Calculations on a freestanding sheet of CdCl4Mg with DFT (PBE) yield an electron affinity (EA) of 3.5 eV.
With DFT (PBEsol), we obtain for a freestanding sheet of cadmium(II) bromide (CdBr2) (lattice fixed to that of CdCl2) an electron affinity (EA) of 3.6 eV.
With DFT (PBE), we obtain for a freestanding sheet of BiPSe2Te (remark: doubtful) an electron affinity (EA) of 4.6 eV.
Calculations on a sheet of MgCl2 with WC yield an electron affinity (EA) of 2.2 eV.
With DFT (PBE), we obtain for a freestanding sheet of bismuth trichloride (BiCl3) an electron affinity (EA) of 4.6 eV.
With DFT (r2SCAN), we obtain for a freestanding sheet of lead monoxide (PbO) (lattice fixed to that of SnO) an electron affinity (EA) of 2.2 eV.
Calculations on a freestanding sheet of GaIn2Se3 (uniaxial strain of +0.5% parallel to the shortest primitive vector) with DFT (PBEsol) yield an electron affinity (EA) of 4.3 eV.
Calculations on a sheet of Bi2Se2Te (-1% biaxial strain in its plane) with HSE06@PBE yield an electron affinity (EA) of 4.5 eV.